r2SCAN+rVV10 predicts that the reaction Si2Cl6 → Si(SiCl3)Cl2* + Cl* at a full inhibitor layer of aniline (bound by aniline → C6H6N* + ½ H2; 5.4 per nm²), less one molecule per cell, on bare Cu(111) (1.48 nm² cell) has a Bader charge of the reacting Cu atom at the transition state of 0.02 e, a Bader charge of the reacting Si atom at the transition state of 2.33 e and a Bader charge of the reacting Cl atom at the transition state of -0.67 e.